Calculated properties

compound & symmetry & system & functional & remark & result \\
\hline
Ti$_{4}$CoZn$_{3}$ & P4/mmm, no. 123 & V$_{\mathrm{Ti}}$ (q = 0) center (next to 4 Co, 6 Ti and 4 Zn), supercell size: 32 atoms & r²SCAN & - & mean radial displacement of the defect's first coordination shell (positive outward) -0.122 Å; largest displacement of a host atom 1.333 Å \\
Fr$_{2}$KRuF$_{6}$ & Fm$\bar{3}$m, no. 225 & V$_{\mathrm{Fr}}$ (q = 0) center, supercell size: 30 atoms & GGA-PBEsol & - & mean radial displacement of the defect's first coordination shell (positive outward) 0.077 Å; largest displacement of a host atom 0.163 Å \\
Zr$_{3}$Nb$_{2}$Sn$_{3}$ & P6$_{3}$/mcm, no. 193 & V$_{\mathrm{Nb}}$ (q = 0) center, supercell size: 32 atoms & r²SCAN & - & mean radial displacement of the defect's first coordination shell (positive outward) -0.070 Å; largest displacement of a host atom 0.103 Å \\
MnFeGa$_{12}$ & Amm2, no. 38 & V$_{\mathrm{Ga}}$ (q = 0) center (next to 1 Fe, 9 Ga and 1 Mn), supercell size: 28 atoms & r²SCAN & doubtful: a label or description may not fit the structure that was computed & mean radial displacement of the defect's first coordination shell (positive outward) -0.262 Å \\
ScAl$_{5}$N$_{6}$ & P31m, no. 157 & V$_{\mathrm{Al}}$ (q = 0) center (site 1 of 2), supercell size: 36 atoms & HSE & - & mean radial displacement of the defect's first coordination shell (positive outward) 0.247 Å; largest displacement of a host atom 0.294 Å \\
La$_{8}$SiBi$_{5}$ & I$\bar{4}$, no. 82 & V$_{\mathrm{Bi}}$ (q = 0) center (site 1 of 2), supercell size: 28 atoms & r²SCAN & - & mean radial displacement of the defect's first coordination shell (positive outward) -0.019 Å; largest displacement of a host atom 0.121 Å \\
La$_{4}$As$_{2}$SbBi & P2/m, no. 10 & V$_{\mathrm{La}}$ (q = 0) center (next to 3 As, 1 Bi and 2 Sb), supercell size: 32 atoms & r²SCAN & - & mean radial displacement of the defect's first coordination shell (positive outward) -0.360 Å; largest displacement of a host atom 2.421 Å \\
Pt3Pd3GeSi2 & P3 & neutral Pt-on-Pd antisite, 27-atom cell & r²SCAN & - & mean radial displacement of the defect's first coordination shell (positive outward) -0.010 Å; largest displacement of a host atom 0.111 Å \\
ZrCuSi$_{2}$ & P4/nmm, no. 129 & Si$_{\mathrm{Cu}}$ (q = 0) center, supercell size: 32 atoms & r²SCAN & - & mean radial displacement of the defect's first coordination shell (positive outward) 0.025 Å; largest displacement of a host atom 0.124 Å \\
Sc4Ru3Ga & R-3m & neutral Ru-on-Sc antisite (next to 1 Ga, 7 Ru and 6 Sc), 32-atom cell & r²SCAN & - & mean radial displacement of the defect's first coordination shell (positive outward) -0.054 Å; largest displacement of a host atom 0.117 Å \\
Mn$_{4}$CrO$_{8}$ & C2/m, no. 12 & V$_{\mathrm{Mn}}$ (q = 0) center (site 1 of 3), supercell size: 26 atoms & r²SCAN & not the ground state & mean radial displacement of the defect's first coordination shell (positive outward) 0.197 Å; largest displacement of a host atom 0.260 Å \\
Cr$_{3}$As & Pm$\bar{3}$n, no. 223 & V$_{\mathrm{As}}$ (q = 0) center, supercell size: 32 atoms & GGA-PBEsol & - & mean radial displacement of the defect's first coordination shell (positive outward) -0.082 Å; largest displacement of a host atom 0.082 Å \\
Mn$_4$WNb & F$\bar{4}$3m & neutral antisite tungsten on the manganese sublattice, 24-atom simulation cell & r²SCAN & - & mean radial displacement of the defect's first coordination shell (positive outward) 0.035 Å; largest displacement of a host atom 0.054 Å \\
V$_{2}$CoAl & I4/mmm, no. 139 & neutral vanadium antisite on the Al site, supercell size: 32 atoms & r²SCAN & - & mean radial displacement of the defect's first coordination shell (positive outward) -0.014 Å; largest displacement of a host atom 0.080 Å \\
BaLa$_{4}$FeCu$_{4}$O$_{13}$ & P4/m, no. 83 & V$_{\mathrm{La}}$ (q = 0) center, supercell size: 46 atoms & r²SCAN & - & mean radial displacement of the defect's first coordination shell (positive outward) 0.166 Å; largest displacement of a host atom 0.299 Å \\
ordered TiPdAuIn$_{0.5}$Al$_{0.5}$ & P$\bar{4}$m2, no. 115 & Al$_{\mathrm{Pd}}$ (q = 0) center, supercell size: 32 atoms & r²SCAN & - & mean radial displacement of the defect's first coordination shell (positive outward) -0.001 Å; largest displacement of a host atom 0.142 Å \\